Calculated properties

With HSE06, we obtain for GaN (wurtzite), Zn content 4.17% and Sn content 4.17% of cation sites (0 GPa, Ga44Zn2Sn2N48 quasirandom supercell, single configuration, one polar domain) (remark: the same calculation in r2SCAN+rVV10 missed its lab check) a piezoelectric constant d33 of 2.8 pm/V, a piezoelectric constant d31 of -1.4 pm/V, a piezoelectric constant d15 of -3.2 pm/V and a piezoelectric constant d33,f of a clamped film (along c) of 2.09 pm/V.

Calculations on initially bare TiN(100), after replacing 1.4 N per nm² by 2 O each (0.71 nm^2 surface supercell) with r²SCAN+rVV10 (remark: a rebuilt layer, which a real surface needn't reach) yield a mean Bader charge (added O bonded to 5 Ti) of -1.41 e and a mean O-Ti bond length (added O bonded to 5 Ti) of 2.195 Å.

Calculations on phosphorus at the hafnium position in m-HfO2 (μ_tot(q = 0) = 1 μB, μ_tot(q = -1) = 0 μB) with HSE06 (remark: one charge is never the lowest (negative U)) yield a transition level above valence band (0/-1) of 2.66 eV and a transition level below conduction band (0/-1) of 3.06 eV.

Calculations on a single W adatom on Ru(0001) with 0.25 ML Ni substituted into the top layer with r²SCAN+rVV10 (remark: the added element's arrangement is assumed) yield a distance to the nearest Ru atom (at its lowest site) of 2.33 Å, a height above the clean surface's outermost atom (at its lowest site) of 1.68 Å, a Bader charge (at its lowest site) of 0.50 e and a magnitude of its Hirshfeld spin moment (at its lowest site) of 0.00 μB.

Calculations on Pca2₁ ZrO2 with 9.38% Ce on the cation sites (stress-free boundary conditions, one quasirandom Zr29Ce3O64 simulation cell, whole-cell polarization switching that swaps polar and spacer layers) with r²SCAN (remark: not checked against measurements) yield a switching barrier of 25.7 meV per formula unit, an energy of the reversed state relative to the start, with the dopants left in place of 0.0 meV per formula unit and a spontaneous polarization (half the charge switched along c) of 46.9 μC/cm².

Calculations on O-for-Se substitution in suspended single-layer SnSe with puckered (phosphorene-like) structure with HSE06 (remark: a lower bound, as the guest's own compounds aren't counted; not checked against measurements) yield a formation energy when neutral (Sn-rich, with O from O2 gas) of -1.78 eV and a formation energy when neutral (Se-rich, with O from O2 gas) of -0.99 eV.

Calculations on randomly placed H atoms on N sites in TaN (space group Fm-3m) (5.8 per 100 lattice sites, or 12% of the N sites) with PBEsol (remark: the perfect host distorts too; part may come from the host's own distortion) yield a root-mean-square displacement of the atoms from their lattice sites of 0.13 Å and a largest principal strain against the perfect crystal at equal volume (in any cell, uncertain by up to 2 points) of 0.9 %.

Calculations on oxygen at an interstitial site in gallium phosphide GaP (defect charge -2, concentration 1e20 cm⁻³, carrier-phonon scattering not included) with PBEsol (partly with r²SCAN force constants) + T-matrix and Boltzmann transport (remark: the same calculation in r2SCAN missed its lab check on dopants that give free carriers; the defect's scattering is probably a little low) yield a mean phonon-defect scattering rate from the force-constant change alone (0.5 THz) of 0.028 ns⁻¹, a mean phonon-defect scattering rate from the force-constant change alone (1 THz) of 0.52 ns⁻¹, a mean phonon-defect scattering rate from the force-constant change alone (1.5 THz) of 3.6 ns⁻¹, a mean phonon-defect scattering rate from the force-constant change alone (2 THz) of 25 ns⁻¹ and a mean phonon-defect scattering rate from the force-constant change alone (3 THz) of 85 ns⁻¹.

With r²SCAN+rVV10//rev-vdW-DF2, we obtain for I2 on Al-terminated γ-TiAl(110) (remark: the same calculation in rev-vdW-DF2 missed its lab check on binding energies; the slab's lower magnetic state isn't used) a harmonic free energy of adsorption at 10 Pa (200 °C) of -0.17 eV, a harmonic free energy of adsorption at 10 Pa (300 °C) of 0.06 eV and a harmonic free energy of adsorption at 10 Pa (400 °C) of 0.28 eV.

Calculations on a free pair of neutral carbon and aluminum atoms (different orbitals for different spins, lowest state found) with scalar-relativistic r²SCAN yield an expectation value of S² (0.7 Å apart) of 0.75, an expectation value of S² (0.8 Å apart) of 0.76, an expectation value of S² (0.9 Å apart) of 0.76, an expectation value of S² (1 Å apart) of 0.76, an expectation value of S² (1.1 Å apart) of 0.77 and an expectation value of S² (1.2 Å apart) of 0.77.

With DLPNO-CCSD(T)/CBS//B3LYP-D4 plus ωB97M-V/SMD solvation, we obtain for the cleavage of the Si-N bond in Si(NH2)2F-NHSiH3 (a Si3N4 model cluster) by aqueous F⁻ (associative attack at 1 molar etchant, with 3 more water molecules included explicitly) (remark: this method missed its lab check) a Gibbs energy of the reactant complex relative to the separated reactants (25 °C) of 26.8 kJ/mol, a Gibbs energy of the first transition state relative to the separated reactants (Si-O forms and H transfer, 25 °C) of 79.0 kJ/mol, a Gibbs energy of the first intermediate relative to the separated reactants (adduct, 25 °C) of 56.0 kJ/mol, a Gibbs energy of the second transition state relative to the separated reactants (2 H transfers, 25 °C) of 72.7 kJ/mol, a Gibbs energy of the second intermediate relative to the separated reactants (adduct, 25 °C) of 2.2 kJ/mol and a Gibbs energy of the third transition state relative to the separated reactants (Si-F forms, 25 °C) of 71.2 kJ/mol.

Calculations on dangling bond on a silicon atom with two Si and one O nearest neighbors, in the vicinity of the interface of the Si(001)/SiO2/HfO2 stack (0.6 Å into the Si from interface 1, the upper (001) face of Si against SiO2, total charge 0, reaction: Si• + NH3 → Si-NH2 + H) with r²SCAN + transition-state theory with a kT/h prefactor (remark: one path at one site in one model; the bonds that change differ from those named; the released atom ends up bonded, not free; may include a change elsewhere in the stack; the products have a lower arrangement; not checked against measurements) yield a log10 of the zero-point-corrected reverse rate per second (at 125 °C) of 3.3 and a log10 of the zero-point-corrected reverse rate per second (at 400 °C) of 7.4.